First-principles data

Calculations on near-surface diffusion of H away from the bulk in Ni/Si-terminated NiSi(010) (axis order b < a < c, weakest-bound atom of the adsorbed H layer, 10.4 nm⁻² or 6 per cell, with the others on the surface, most stable site (depth 2.15–4.3 Å) to most stable site (depth ≤ 2.15 Å)) with RPBE on rescaled rev-vdW-DF2 geometries (remark: not checked against measurements; not the effective barrier, as the route passes a lower minimum that would trap the atom) yield an energy of the saddle point relative to the starting site (without zero-point energy) of 0.20 eV.
Calculations on interstitial H near the interface of orthorhombic Hf0.5Zr0.5O2(100) on amorphous Al2O3 (6.4 Å into the orthorhombic Hf0.5Zr0.5O2 from interface 1, bonded to 1 O at charge +1, bonded to 1 Hf + 2 Zr at charge -1) with DFT-HSE06 (remark: one site in one model; the H stays a proton, with its electrons on the stack's own atoms) yield a net spin moment (charge state 0) of 1 μB, a length of the H atom's shortest bond, to O (charge state 0) of 1.000 Å, an intrinsic atomic orbital (IAO) charge of the H atom (charge state 0) of 0.30 e and a largest Hirshfeld spin of one atom, on Zr (charge state 0) of 0.23 μB.
With DFT-r2SCAN, we obtain for an In atom (bonded to 6 O; 3.41 Å from the defect) at interstitial H (charge -1; as H on metal; nearest metals In at 1.9 Å, In at 2.0 Å, In at 2.9 Å, In at 3.3 Å and In at 3.4 Å) in a-In2O3 (remark: not checked against measurements; a learned potential made the glass; the structure isn't a minimum in HSE06; usually not the lowest form at this charge; without the cell's charged background, about 0.2 eV higher per unit of positive charge; with the core hole its sign may differ) an initial-state In 1s binding-energy shift (relative to its element's mean in the defect-free film) of 0.20 eV and an initial-state In 1s binding-energy shift (relative to the same atom without the defect) of -0.12 eV.
Calculations on interstitial O at an asymmetric Σ75 (3 -4 0)/(2 -11 10) GB in fcc Ir, 52.2° (site 68 of 132, sorted from most to least stable with an ML potential, 0.9 solute atoms nm⁻²) with PBEsol with spin–orbit coupling + Landauer transport (remark: the same calculation in r2SCAN missed its lab check on pure metals' clean boundaries) yield a specific resistance added to the clean boundary's of 0.079 fΩ m², a specific resistance of 0.690 fΩ m², a mean electron reflection probability (incident from the (3 -4 0) grain) of 57.5 %, a mean electron reflection probability (incident from the (2 -11 10) grain) of 56.9 % and a Landauer conductance per area of 0.8283 ×10¹⁵ S/m².